DFT results

Bi at the Σ17 (410) symmetric tilt grain boundary ([001] tilt axis) in fcc Cu, solute on the Cu site 1.1 Å away from the interface plane, boundary area of 0.79 nm² per solute atom by r2SCAN (remark: this method missed its lab check) -> impurity segregation energy with respect to the substitutional position in bulk Cu (negative = attractive) -0.87 eV